Computed values

Within WC, the (110) face of Sc3Se2S2 (C2/m, No. 12) (3.5 Å film) (remark: doubtful: a missing or small moment may come from starting with too little spin, or none) is found to have a DOS near EF (about ±0.2 eV) of 0.859 states/eV per atom.
Within LDA, a two-dimensional crystal of HfZr2STe5 (Cm, No. 8) (1 layer) is found to have a DOS near EF (about ±0.2 eV) of 0.250 states/eV per atom.
The (10-10) face of CaZnGe (P-62m, No. 189) (17.9 Å film) was studied in HISS, where its DOS near EF (about ±0.2 eV) equals 0.122 states/eV per atom.
Within r2SCAN, the (100) face of FeGe2 (I4/mcm, No. 140) (8.7 Å film) is found to have a DOS near EF (about ±0.2 eV) of 0.527 states/eV per atom, a spin polarization P close to the Fermi level of -12.81 % and a maximum site-projected spin moment of 2.287 μB.
MoPt2-type WPt2 was studied in r²SCAN+SOC, where its DOS near EF (about ±0.2 eV) equals 0.533 states/eV per atom and its Fermi velocity averaged over the Fermi surface equals 5.544 10⁵ m/s.
Within PBEsol, the (100) face of CaMgPt2Al (I-4m2, No. 119) (12.3 Å film) is found to have a DOS near EF (about ±0.2 eV) of 0.399 states/eV per atom.
Within MS1, Ti2Ni (I4/mmm, No. 139) is found to have a DOS near EF (about ±0.2 eV) of 0.697 states/eV per atom and a Fermi velocity averaged over the Fermi surface of 3.836 10⁵ m/s.
The (001) face of CoPd2 (Immm, No. 71) (12.1 Å film) was studied in r2SCAN, where its DOS near EF (about ±0.2 eV) equals 0.620 states/eV per atom, its spin polarization P close to the Fermi level equals -58.50 % and its maximum site-projected spin moment equals 2.285 μB.